We ran GGA-PBEsol on CsKCdS2 (P3m1, No. 156) and found that its lowest q = 0 optical phonon frequency ν_opt (minus sign if imaginary) is 15.48 cm^-1.
We ran GGA-PBEsol on Sr3SeO6 (R-3, No. 148) (keeping the Ba3SeO6 lattice) and found that its mean nearest-neighbor separation is 2.080 Å and its mean distance between the Sr site and its first-shell neighbors is 2.799 Å.